First-principles data

At the optB88-vdW level, YCd3 (space group Fm-3m) (at 3 GPa) shows a density of states within about 0.2 eV of the Fermi energy of 0.328 states/eV per atom and a mean Fermi speed of 8.243 10⁵ m/s.